Computed values

HSE06 gives TlCoCl3 (P6_3/mmc, hexagonal) (all spins aligned parallel) a largest atomic spin magnetic moment of 2.627 Bohr magnetons. HSE06 predicts that MnGeSe4 (P2/m, monoclinic) (AFM stacking of FM (001) layers) has a largest atomic spin magnetic moment of 3.561 Bohr magnetons. HSE06 gives CrGa (Fd-3m) (on the lattice of CrAl) a largest atomic spin magnetic moment of 3.786 Bohr magnetons. HSE06 predicts that BaNi4InO7 (F-43m, cubic) (up-up-down-down antiferromagnetic order) has a largest atomic spin magnetic moment of 1.756 Bohr magnetons. HSE06 predicts that VTe2 (P-6m2) has a largest atomic spin magnetic moment of 1.486 Bohr magnetons. rVV10 gives NiTa2Cl12 (P-1) (-2.4% uniaxial strain along [100]) a largest atomic spin magnetic moment of 1.470 Bohr magnetons, an E(ε) − E(0) of 1.805 meV/atom and a σ_uniaxial (tensile > 0) of -1.048 GPa. PBEsol predicts that kaliochalcite (KH3Cu2S2O10) has a largest atomic spin magnetic moment of 0.651 Bohr magnetons. HSE06 gives CrRh2Te4 (C2/m, monoclinic) a largest atomic spin magnetic moment of 3.611 Bohr magnetons. PBEsol gives K3MnCl5 (I4/mcm) (spins alternating (101) planes) a largest atomic spin magnetic moment of 4.193 Bohr magnetons and an energy relative to the FM-initialized state of -3.39 meV per Mn atom. PBEsol+SOC predicts that Heusler FeCo2Ge has a largest atomic spin magnetic moment of 2.798 Bohr magnetons and a max. abs. orbital moment on a single atom of 0.071 Bohr magnetons. WC gives RuGaF6 (R-3, rhombohedral) a largest atomic spin magnetic moment of 0.806 Bohr magnetons. r2SCAN+rVV10 gives C10H14N4NiO10 (P-1, triclinic) a largest atomic spin magnetic moment of 1.677 Bohr magnetons. HSE06 gives CaMnF6 (P312, trigonal) a largest atomic spin magnetic moment of 2.873 Bohr magnetons and a ΔE (vs. R-3 phase) of 16.44 meV/atom. rev-vdW-DF2 predicts that MnMoSe3Te (Pm) has a largest atomic spin magnetic moment of 1.647 Bohr magnetons. optPBE-vdW gives Rb2NaFeBr6 (Immm, orthorhombic) (↑↑↓) a largest atomic spin magnetic moment of 3.744 Bohr magnetons and an energy referenced to the calculation started from parallel spins of -20.73 meV per Fe atom. PBEsol gives Na3PuO4 (Fmmm, orthorhombic) (ε_biax = +3.6% in the (001) plane) a largest atomic spin magnetic moment of 2.634 Bohr magnetons, an E(ε) − E(0) of 12.92 meV/atom and an average of the two in-plane principal stresses (tension taken as positive) of 4.224 GPa.